DFT results

DFT-r2SCAN predicts that orthorhombic Zr3Pd4P4 (Immm, No. 71) has a volume of 16 Å³/atom.